Calculated properties

TiN in Fm-3m, cubic, ordered substitutional alloy with Cr occupying 1/8 of the Ti sites, neutral Ti7CrN8 cell of symmetry Fm-3m, in tension along [100], other stresses relaxed; DFT (r2SCAN) (remark: the magnetic moment jumps along the path); strain perpendicular to both the pulling direction and [010] at 1% axial extension -0.2 %; strain perpendicular to both the pulling direction and [010] at 2.5% axial extension -0.4 %; strain perpendicular to both the pulling direction and [010] at 5% axial extension -0.8 %; strain perpendicular to both the pulling direction and [010] at 6.2% axial extension -1.0 %; strain perpendicular to both the pulling direction and [010] at 7% axial extension -1.1 %